S2SeTi3 [#187]
functional: r²SCAN
density of states within about 0.4 eV of the Fermi level: 0.296 states/eV per atom

ordered GaP0.2As0.8 [#160], (11-20) surface plane, 8.1 Å thick film
functional: LDA
electron affinity: 4.09 eV

Hf2TaNbC4 [P2/m], B substituting for C (next to 3 Hf, 1 Nb and 2 Ta), 6.25% B
functional: GGA-PBEsol
remark: doubtful: the k-mesh, or the interpolation on it, may be too coarse
density of states within about 0.4 eV of the Fermi level: 0.287 states/eV per atom

AlAsGaN [#156], Ge_As defect, 1 out of 9
functional: GGA-PBE
density of states within about 0.4 eV of the Fermi level: 0.158 states/eV per atom

S4VW [#187]
functional: LDA
density of states within about 0.4 eV of the Fermi level: 0.368 states/eV per atom
spin polarisation near the Fermi level: -6.92 %
largest spin moment on one atom: 0.503 μB

Sc2Se2Te [#166]
functional: rVV10
volume: 26.9 Å³ per atom

ordered Ga0.5In1.5O3 [#146]
functional: PBE0
calculated band gap: 3.71 eV

ZnCd2Hg3S3Te3 [Cm], neutral Te-on-Hg antisite (site 1 of 2), 36-atom cell, from the pure elements
functional: GGA-PBEsol
formation energy: 1.73 eV